Calculated properties

Task: estimate the DFT-r2SCAN result for InPdGd (P-62m, hexagonal).
Answer: calculated band gap 0.00 eV

Q: What does DFT-r2SCAN give for CaAgAl3 (Cmcm)?
A: The energy of formation is -0.30 eV per atom.

Task: estimate the r2SCAN+rVV10 result for Cm(H2PO2)3·H2O (P-1, triclinic).
Answer: net moment 7 μB per formula unit and magnetisation 0.39 T

Task: estimate the r2SCAN+U result for CrMoF5 (P21/c).
Answer: elastic constant (C11) 46.8 GPa, elastic constant (C12) 40.1 GPa, elastic constant (C13) 26.2 GPa, elastic constant (C22) 80.6 GPa, elastic constant (C23) 46.3 GPa and elastic constant (C33) 58.3 GPa

Q: What does r2SCAN shifted to the HSE06 gap give for Sr3As4S9 (Pna2_1, orthorhombic)?
A: The calculated onset above band gap is 0.37 eV, the onset of direct absorption at 10 per μm is 2.59 eV, the direct absorption at 589 nm is 0.00 per μm and the efficiency of an ideal solar cell 0.5 μm thick by direct absorption is 10.7 %.

Q: What does DFT-r2SCAN give for BaKB5O9 (P2_1/c, monoclinic)?
A: The nearest neighbours (B–O) is 1.33 Å, the nearest neighbours (K–O) is 2.66 Å and the nearest neighbours (Ba–O) is 2.67 Å.

Task: estimate the r2SCAN+rVV10 result for GaTeBr (Cmc2_1, orthorhombic).
Answer: elastic constant (C11) 67.7 GPa, elastic constant (C12) 5.1 GPa, elastic constant (C13) 18.7 GPa, elastic constant (C22) 23.7 GPa, elastic constant (C23) 10.3 GPa and elastic constant (C33) 47.0 GPa

Q: What does DFT-r2SCAN give for TcLa3O7 (Cmcm, orthorhombic)?
A: The electron density of states mass is 6.6 m_e, the effective density of conduction states at 300 K is 4.2e+20 per cm³, the distance to the next conduction band of its spin is 0.73 eV, the hole mass is 5.4 m_e, the hole density of states mass is 5.6 m_e and the effective density of valence states at 300 K is 3.3e+20 per cm³.

Task: estimate the r2SCAN+U result for CrCaF4 (I4/mcm, tetragonal).
Answer: bulk over shear modulus 2.11, longitudinal sound speed 6.21 km/s, transverse sound speed 3.35 km/s, mean sound speed 3.73 km/s, Debye temperature 473 K and minimum lattice thermal conductivity 1.3 W/(m K)

Q: What does r2SCAN+rVV10 give for RhNiSrBa (R3m, rhombohedral)?
A: The wavelength (dip in reflectance) is 600 nm and the reflectance (dip in reflectance) is 42 %.

Q: What does r2SCAN+rVV10 give for Ba2GeSb2 (C2/m, monoclinic)?
A: The states at the Fermi level per eV per atom of its element (Ba 5d) is 0.010, the states at the Fermi level per eV per atom of its element (Ge 4s) is 0.005, the states at the Fermi level per eV per atom of its element (Ge 4p) is 0.009, the states at the Fermi level per eV per atom of its element (Sb 5s) is 0.001 and the states at the Fermi level per eV per atom of its element (Sb 5p) is 0.029.

Task: estimate the r2SCAN+rVV10 result for NiAl2S4 (R-3m).
Answer: electron mass (in the ab plane) 1.6 m_e and electron mass (along c) 23 m_e